First-principles data

r²SCAN+SOC predicts that the (100) surface of Ti4MoIr3 (I4/mmm) (8.8 Å film) (remark: doubtful: it includes the strain energy of another functional's geometry) has a specific surface energy of 2.41 J m-2.
PBEsol predicts that SrMgPd(100) (#62) (7.5 Å thick layer) has a specific surface energy of 0.90 J m-2.
r²SCAN predicts that TiV$_{3}$(100) (#129) (7.5 Å thick layer) has a specific surface energy of 2.30 J m-2.
HISS gives Ac$_{2}$Cu$_{2}$O$_{5}$(001) (#12) (9.8 Å thick layer) (remark: doubtful: it includes the strain energy of another functional's geometry) a specific surface energy of 1.45 J m-2.
LDA gives Pb$_{5}$HgTe$_{6}$(010) (#12) (20.3 Å thick layer) (remark: doubtful: it includes the strain energy of another functional's geometry) a specific surface energy of 0.44 J m-2.
PBEsol predicts that La$_{3}$IrPt$_{2}$(100) (#12) (13.7 Å thick layer) has a specific surface energy of 1.10 J m-2.
HSE06 gives Ta$_{4}$Ru(100) (#87) (10.8 Å thick layer) (remark: doubtful: it includes the strain energy of another functional's geometry) a specific surface energy of 2.99 J m-2.
r²SCAN gives the (100) surface of Ni3Cu2Al5 (Cmmm) (4.1 Å film) a specific surface energy of 1.54 J m-2.
r²SCAN-L gives the (100) surface of Zr2TiO6 (P42/mnm) (7.1 Å film) (remark: doubtful: it includes the strain energy of another functional's geometry) a specific surface energy of 1.19 J m-2.
EAM (force field) gives the (010) surface of Ti4Mo (P21/m) (6.5 Å film) (remark: doubtful) a specific surface energy of 1.48 J m-2.
MACE-MPA-0 (machine-learned potential) predicts that BaLaNi$_{2}$As$_{2}$(11$\bar{2}$0) (#164) (6.2 Å thick layer) has a specific surface energy of 0.92 J m-2.
SG4 predicts that Ca$_{5}$Zn$_{4}$Ga(101) (#123) (10.6 Å thick layer) (remark: doubtful: it includes the strain energy of another functional's geometry) has a specific surface energy of 0.93 J m-2.
HSE06 predicts that a (10$\bar{1}$0)-oriented surface of manganese selenide (MnSe) (#186) (10.8 Å thick layer) (remark: not the ground state) has a specific surface energy of 0.41 J m-2.
WC predicts that Mo$_{4}$Rh$_{5}$Zn(110) (#123) (7.7 Å thick layer) (remark: doubtful: it includes the strain energy of another functional's geometry) has a specific surface energy of 3.08 J m-2.
HSE06 gives the (001) surface of Ru4Ir4Ni (I4/mmm) (3.8 Å film) (remark: doubtful: it includes the strain energy of another functional's geometry) a specific surface energy of 3.21 J m-2.
HSE12s predicts that ordered Ba$_{0.8}$Sr$_{0.2}$Zn(110) (#123) (5.6 Å thick layer) (remark: doubtful: it includes the strain energy of another functional's geometry) has a specific surface energy of 0.43 J m-2.
MACE-MPA-0 (machine-learned potential) predicts that V$_{2}$Pt$_{3}$Zn(110) (#123) (7.7 Å thick layer) has a specific surface energy of 2.04 J m-2.
r²SCAN+SOC gives the (101) surface of HfTi2Si2 (P4/mbm) (9.0 Å film) (remark: doubtful: it includes the strain energy of another functional's geometry) a specific surface energy of 2.45 J m-2.
r²SCAN+D3(BJ)-ATM+SOC gives BaIr$_{2}$As$_{2}$(101) (#139) (15.4 Å thick layer) (remark: doubtful: it includes the strain energy of another functional's geometry) a specific surface energy of 1.03 J m-2.
PBEsol gives K$_{2}$CdGeO$_{4}$(100) (#82) (5.9 Å thick layer) a specific surface energy of 0.32 J m-2.
GAM predicts that CsKO(001) (#12) (20.3 Å thick layer) (remark: doubtful: it includes the strain energy of another functional's geometry) has a specific surface energy of 0.12 J m-2.
LDA gives NiCuIn$_{4}$(101) (#123) (7.1 Å thick layer) (remark: doubtful: it includes the strain energy of another functional's geometry) a specific surface energy of 1.01 J m-2.
HSE06 gives the (11-20) surface of MgZn3Se3Te (P3m1) (8.2 Å film) a specific surface energy of 0.28 J m-2.
PBEsol predicts that Zr$_{2}$TaGe$_{6}$(001) (#21) (13.9 Å thick layer) has a specific surface energy of 1.69 J m-2.
LDA predicts that PtAuAg$_{2}$(11$\bar{2}$0) (#187) (8.4 Å thick layer) (remark: doubtful: it includes the strain energy of another functional's geometry) has a specific surface energy of 1.91 J m-2.
PBEsol predicts that MnCu$_{2}$Ga(110) (#225) (6.2 Å thick layer) has a specific surface energy of 1.57 J m-2.
SG4 predicts that Mg$_{6}$AgAl(100) (#139) (4.5 Å thick layer) (remark: doubtful: it includes the strain energy of another functional's geometry) has a specific surface energy of 0.87 J m-2.
r²SCAN+D3(BJ)-ATM predicts that Zr$_{2}$PdH$_{2}$(100) (#139) (7.9 Å thick layer) has a specific surface energy of 1.99 J m-2.
r²SCAN gives the (110) surface of RuZn4 (I4/m) (8.8 Å film) a specific surface energy of 1.13 J m-2.
PBEsol gives the (11-20) surface of Sn2AsTe (R3m) (8.2 Å film) a specific surface energy of 0.44 J m-2.
HSE06 predicts that Pt$_{2}$Cu(001) (#63) (5.8 Å thick layer) (remark: doubtful: it includes the strain energy of another functional's geometry) has a specific surface energy of 2.04 J m-2.
PBEsol+D3 predicts that In$_{4}$GaP$_{4}$As(100) (#119) (8.2 Å thick layer) (remark: doubtful: it includes the strain energy of another functional's geometry) has a specific surface energy of 0.82 J m-2.